Q: What does PBEsol on r²SCAN+rVV10 geometries give for a freestanding ZrO2 membrane with (111) faces and 3 cation layers, derived from the polar oIII polymorph (Pca2_1) (c as the polar axis, 4 O removed from each side per 46 Å² cell, 2 F added for every O removed) (remark: not checked against measurements; it may have no barrier to the lower form; only metastable)?
A: The vacuum level at the polarization's positive face minus that at its negative face is -0.47 eV.